Calculated properties

[TASK] Ag3In2 (space group Fddd): density of states N(E) averaged over approximately EF ± 0.2 eV = 0.267 states/eV per atom
[DFT (r2SCAN)] Bi2RuFeO6 (space group P4/mmm): density of states N(E) averaged over approximately EF ± 0.2 eV = 0.232 states/eV per atom, spin polarization near EF = -70.35 %, maximum spin magnetic moment on a single atom = 4.002 Bohr magnetons